Calculated properties

Ge-I, substitutional nitrogen atom paired with an interstitial hydrogen atom, at the measured lattice, charge 0, atom: Ge with 3 Ge at 2.42 to 2.43 Å and 1 N at 3.10 Å, 2.0 Å from the defect by PBEsol ΔSCF on r2SCAN geometries (remark: such values missed their lab check; one k-point can split like atoms by about 0.3 eV) => binding-energy shift of the Ge 2p photoemission peak from its position in the defect-free material -0.75 eV
aqueous conversion of [Ni(C6H15NO3)(H2O)2]²⁺ (octahedral, triplet, ligand bound by 3 alcohol OH and 1 amine N, protonated at coordinated alcohol O ×3) to [Ni(C6H15NO3)(H2O)3]²⁺ (octahedral, triplet, ligand bound by 2 alcohol OH and 1 amine N, protonated at alcohol O and coordinated alcohol O ×2), balanced by liquid water; ligand, in any protonation state: triethanolamine by ωB97M-V/SMD//B3LYP-D4 with 12 explicit outer waters and a learned potential's vibrations (remark: not checked against measurements; unsure by about 10 kJ/mol) => standard Gibbs free energy change at 25 °C 11.0 kJ/mol
zircon-type HfSiO$_4$, oxygen vacancy defect, charge +1, spin 1/2, about Cs symmetry, nucleus: Hf with 8 O at 2.09 to 2.27 Å, 3.65 Å from the atom with the most spin by HSE (remark: this charge is never the stable one) => Voronoi spin population of the atom 0.009 electrons, s-projected spin magnetization within the atom's PAW sphere 0.001 electrons, p contribution to the site's PAW-sphere spin magnetisation 0.001 electrons, integrated d spin density inside the atomic PAW sphere 0.007 electrons
ZnO (P63mc) with Mo on 2.08% of the Zn sites (8.8×10²⁰ cm⁻³), periodic array of neutral dopants, at the undoped r2SCAN lattice, no spin-orbit coupling by r²SCAN (remark: not checked against measurements) => mean energy of the lowest majority-spin Mo d level in the conduction band (above the valence band edge) 3.12 eV, bottom of the lowest majority-spin Mo d level in the conduction band (above the valence band edge) 3.00 eV, top of the lowest majority-spin Mo d level in the conduction band (above the valence band edge) 3.18 eV, occupied fraction of the lowest Mo d-derived majority-spin level inside the conduction band 0.0 %, share on Mo of the lowest majority-spin Mo d level in the conduction band 48 %
atomic F adsorbed on bare monoclinic ZrO2(-111), coverage 0.75 per nm² by HSE06-D3//r2SCAN+rVV10 (remark: not checked against measurements) => adsorption energy (negative if bound) -2.78 eV, E$_{ad}$ referenced to 0.5 F$_2$ -2.00 eV
second transition state in the aqueous oxidation of the Si-H bond of Si(OSiH3)3-H (a cluster model of silicon's native oxide) by HOCl, 3 further explicit waters, etchant at 1 mol/L, multistep oxidation; at this point: H-O forms, Si-H breaks and O-Cl breaks by ωB97M-V/SMD//B3LYP-D4 => Wiberg bond order between the central Si and the leaving H 0.55, intrinsic atomic orbital (IAO) charge on the Si center 1.68 e, IAO partial charge of the leaving hydrogen atom -0.19 e
initial complex formed between Ta(CH$_3$)$_3$Cl$_2$ and SiH$_2$ in the gas phase en route to the insertion product Ta(SiH$_2$Cl)(CH$_3$)$_3$Cl, S = 0 by ωB97M-V//ωB97X-D3(BJ) (remark: not checked against measurements) => enthalpy at 298 K with respect to the infinitely separated reactants -70.8 kJ/mol
WSi2 in I4/mmm, Ge on W's site by r²SCAN => Ω$_{rel}$ (supercell size: 225 sites) 7.7 Å³, separation between the defect atom and its nearest Si neighbour 2.67 Å, Bader net charge of the germanium atom forming the defect 0.02 e
amorphous InGaZnO4, O atom (of a hydroxyl; neighbours Ga at 1.96 Å (which has 5 O), Zn at 2.12 Å (4 O), In at 2.40 Å (5 O); H at 0.996 Å; 1.0 Å from the defect) at interstitial H (charge +1; as a hydroxyl; nearest metals Ga at 2.5 Å, Zn at 2.6 Å, Zn at 2.7 Å, In at 2.7 Å and Zn at 3.1 Å) by HSE06 on r2SCAN geometries (remark: such values missed their lab check; a learned potential made the glass; the sign means little, as η is near 1) => NQCC C_Q for ¹⁷O 4.79 MHz, EFG asymmetry parameter η 0.91
dissociation of WO(NH$_2$) into W(NH$_2$) and O in the gas phase by ωB97M-V//ωB97X-D3(BJ) (remark: not checked against measurements; a ground state's spin is unsure) => 0 K bond dissociation energy 7.19 eV
cyclo-CH(CH$_2$CH$_3$)CH$_2$CH$_2$CH$_2$CH$_2$_ads at the Rh(211) surface by rev-vdW-DF2 (remark: this method missed its lab check) => adsorption energy E$_{ads}$ (negative = bound) -0.97 eV, E$_f$ (vs. CH$_4$(g), H$_2$(g)) 3.67 eV
4H-SiC in P6$_3$mc, No. 186, arsenic at the silicon position paired with a carbon vacancy defect, 4H polytype, charge +2, spin 1/2, on the hexagonal site of C and the hexagonal site of Si, about C3v symmetry, nucleus: Si with 4 C at 1.87 to 1.90 Å, 3.15 Å from the atom with the most spin, mean of 3 alike by HSE (remark: the isotropic part lacks core polarization) => ²⁹Si isotropic hyperfine coupling constant -10.8 MHz, anisotropic ²⁹Si hyperfine constant b (A∥ = a + 2b) -1.93 MHz
gas-phase dissociation Rh(NH2)(OAc)2⁻ (rearranged) → Rh(NH2)(OAc) + OAc⁻ by ωB97M-V//ωB97X-D3(BJ) (remark: not checked against measurements) => dissociation energy (T = 0 K) 2.17 eV
the gas-phase dissociative electron attachment e⁻ + TeH(NHMe) → TeH⁻ + NHMe by B2GP-PLYP-D3(BJ)//ωB97X-D3(BJ) (remark: not checked against measurements) => thermodynamic threshold (T = 0 K) -0.08 eV
a-In–Ga–Zn–O with cation ratio In:Ga:Zn = 2:1:1, O atom (neighbours Ga at 1.82 Å (which has 4 O), Zn at 2.02 Å (5 O), In at 2.14 Å (6 O); 2.63 Å from the defect) at an O vacancy holding one H (charge -1; as H on metal; the missing O was bonded to 1 In, 1 Ga and 1 Zn; nearest metals Zn at 1.9 Å, In at 2.2 Å, Ga at 2.4 Å, Ga at 3.0 Å and Ga at 3.4 Å) by r²SCAN (remark: such values missed their lab check; a learned potential made the glass; metals trap two of the electrons, and in HSE06 such forms are almost never as stable as charge +1; includes a lasting rearrangement of the glass) => NQCC C_Q for ¹⁷O 4.78 MHz, EFG asymmetry parameter η 0.81
alpha-quartz SiO$_2$ in P3$_2$21, No. 154, osmium at the silicon position, spin-polarized, total moment 3 μB at charge state -1 and 2 μB at charge state -2, not the lowest-energy structure but a metastable one at charge state -1 by HISS (remark: such values missed their lab check) => emission linewidth at 0 K for electron capture by the -1 charge state 0.52 eV, emission FWHM at 0 K for hole capture in charge state -2 0.54 eV